Calculated properties

Fe2SbO (space group #74) was studied in DFT (PBEsol), where its ΔEf equals -0.26 eV per atom. Hf2Fe7 (space group C2/m) was studied in DFT (PBEsol), where its ΔEf equals -0.22 eV per atom. Within SCAN+rVV10, Zn3Sn3Se5Te (space group #12) (remark: doubtful: it includes the strain energy of another functional's geometry) is found to have a ΔEf of -0.29 eV per atom. TiRuNi3Ga3 (space group Amm2) was studied in OFR2 (remark: doubtful: it includes the strain energy of another functional's geometry), where its ΔEf equals -0.45 eV per atom. In6P4AsSb (space group #156) was studied in r2SCAN meta-GGA, where its ΔEf equals -0.31 eV per atom. C7H4Br2Se (space group #11) was studied in r²SCAN+D3(BJ), where its ΔEf equals 0.12 eV per atom. OsFeNi4 (space group #47) was studied in MACE-MPA-0 (machine-learned potential), where its ΔEf equals 0.02 eV per atom. Within DFT-LDA, In2Ga4SeS5 (space group Cm) (remark: doubtful: it includes the strain energy of another functional's geometry) is found to have a ΔEf of -0.63 eV per atom. Pt5InGe (space group #123) was studied in HSE06 hybrid DFT, where its ΔEf equals -0.57 eV per atom. Within PET-OMat-S (machine-learned potential), Ti3Co2PtSi3 (space group Cm) is found to have a ΔEf of -0.49 eV per atom. CoNiSn6 (space group #148) was studied in rev-vdW-DF2 (remark: doubtful: it includes the strain energy of another functional's geometry), where its ΔEf equals -0.04 eV per atom. SrCaCo4As4 (space group #97) was studied in HSE06 hybrid DFT (remark: doubtful: it includes the strain energy of another functional's geometry), where its ΔEf equals -0.12 eV per atom. Ru4Ag2CuNi5 (space group #8) (Cm order with 22% unlike pairs) was studied in DFT (PBEsol), where its ΔEf equals 0.39 eV per atom. Within r2SCAN meta-GGA, ScV2Ga4 (space group #139) is found to have a ΔEf of -0.48 eV per atom. Ca2Pd6B (space group #225) was studied in DFT (PBEsol), where its ΔEf equals -0.67 eV per atom. Y3RuTl3Ge2 (space group #189) was studied in PET-MAD-S 1.6 (machine-learned potential), where its ΔEf equals -0.51 eV per atom.